First-principles data

Q: What does rev-vdW-DF2 give for CH3C(C)CC(CH)CH2 adsorbed on Ru(10-15)?
A: The q_Bader(ads) is -1.27 e, the Δφ on adsorption at 1.35 nm² per adsorbate is -0.44 eV and the harmonic ν_max of the adsorbate is 3048 cm-1.

Q: What does r2SCAN+rVV10 give for Mo(NMe2)4 adsorbed on Mo(110), with half a layer of O in threefold hollows (2×1) (coverage 0.89 per nm², intact)?
A: The total Bader charge summed over the adsorbate atoms, net of nuclear charge is 0.54 e, the change in work function on adsorption (ΔΦ) is -2.15 eV and the adsorbate magnetic moment, Hirshfeld spin analysis, magnitude is 1.27 μ_B.

Q: What does rev-vdW-DF2 give for Cu(111) with adsorbed CH3C(CH)N?
A: The q_Bader(ads) is -1.01 e, the Δφ on adsorption at 0.9 nm² per adsorbate is -0.47 eV and the harmonic ν_max of the adsorbate is 3040 cm-1.

Q: What does rev-vdW-DF2 give for CCHCHCHCCC on the Al/Co-terminated (110) surface of CoAl?
A: The q_Bader(ads) is -2.49 e, the Δφ on adsorption at 0.91 nm² per adsorbate is -0.53 eV and the harmonic ν_max of the adsorbate is 3076 cm-1.

Task: estimate the r2SCAN+rVV10 result for adsorbed CHF3 on a fluorinated α-Al2O3 (0001) surface carrying 15.3 bridging F atoms per nm² (non-dissociative adsorption, θ = 0.73 nm⁻²).
Answer: total Bader charge summed over the adsorbate atoms, net of nuclear charge 0.00 e and shift in the local vacuum level above the surface upon adsorption 0.31 eV

Task: estimate the rev-vdW-DF2 result for CHCC adsorbed on Al-terminated Al3Ti(110).
Answer: q_Bader(ads) -3.03 e, Δφ on adsorption at 1.4 nm² per adsorbate -0.01 eV and harmonic ν_max of the adsorbate 2953 cm-1

Task: estimate the r2SCAN+rVV10 result for SiH2I2 adsorbed on dried amorphous SiO2, with strained, exposed Si and 1.4 free OH per nm² (coverage 0.69 per nm², intact) (remark: one small patch, and a learned potential made the glass; the surface is metastable, as it has a lower form; at best metastable, as a reacted form is lower in r2SCAN+rVV10).
Answer: total Bader charge summed over the adsorbate atoms, net of nuclear charge 0.07 e and shift in the local vacuum level above the surface upon adsorption 0.06 eV

Task: estimate the r2SCAN+rVV10 result for trisilylamine adsorbed on Si(100)-(2×1), with one H on each dimer atom (coverage 0.85 per nm², intact).
Answer: total Bader charge summed over the adsorbate atoms, net of nuclear charge -0.01 e and shift in the local vacuum level above the surface upon adsorption -0.01 eV

Q: What does r2SCAN+rVV10 give for H2O on clean Al(111) (non-dissociative adsorption, θ = 0.91 nm⁻²) (remark: some Bader basins are ill defined)?
A: The total Bader charge summed over the adsorbate atoms, net of nuclear charge is -0.10 e.

Q: What does r2SCAN+rVV10 give for Zr(NMe2)4 adsorbed on hydroxylated monoclinic HfO2(-111), with 2.3 terminal OH, 2.3 bridging OH and 2.3 H2O per nm² (non-dissociative adsorption, θ = 0.76 nm⁻²) (remark: at best metastable, as a reacted form is lower in r2SCAN+rVV10)?
A: The total Bader charge summed over the adsorbate atoms, net of nuclear charge is 0.16 e and the shift in the local vacuum level above the surface upon adsorption is -0.26 eV.

Task: estimate the rev-vdW-DF2 result for surface-bound SiIN(CH3)2 on silicon-terminated NbSi2(10-12).
Answer: q_Bader(ads) -0.66 e, Δφ on adsorption at 1.53 nm² per adsorbate -0.37 eV and harmonic ν_max of the adsorbate 3030 cm-1

Task: estimate the r2SCAN+rVV10 result for ZnMe2 adsorbed on bare cubic TaN(100), distorted (non-dissociative adsorption, θ = 0.65 nm⁻²) (remark: the thin slab distorts; the surface is metastable, as it has a lower form).
Answer: total Bader charge summed over the adsorbate atoms, net of nuclear charge -0.13 e and change in work function on adsorption (ΔΦ) -0.08 eV

Q: What does r2SCAN+rVV10 give for AlMe2(OiPr) adsorbed on bare NiSi(010), in the setting Pnma, whose b is the shortest axis (non-dissociative adsorption, θ = 0.44 nm⁻²) (remark: the thin slab distorts; the surface is metastable, as it has a lower form; at best metastable, as a reacted form is lower in r2SCAN+rVV10)?
A: The total Bader charge summed over the adsorbate atoms, net of nuclear charge is -0.05 e and the change in work function on adsorption (ΔΦ) is -0.48 eV.

Q: What does rev-vdW-DF2 give for Rh(acac) adsorbed on Rh(111) (acac: acetylacetonate)?
A: The q_Bader(ads) is 0.08 e, the Δφ on adsorption at 1.01 nm² per adsorbate is -1.05 eV and the harmonic ν_max of the adsorbate is 3044 cm-1.

Task: estimate the r2SCAN+rVV10 result for tBuOH adsorbed on bare CoSi2(111), ending in a Si-Co-Si trilayer (non-dissociative adsorption, θ = 0.91 nm⁻²).
Answer: total Bader charge summed over the adsorbate atoms, net of nuclear charge -0.08 e and change in work function on adsorption (ΔΦ) -1.39 eV

Task: estimate the rev-vdW-DF2 result for Mo((CH3)3CNH)(NH3) adsorbed on Mo/N-terminated β-Mo2N(001).
Answer: q_Bader(ads) 0.02 e, Δφ on adsorption at 1.08 nm² per adsorbate -1.28 eV and harmonic ν_max of the adsorbate 3417 cm-1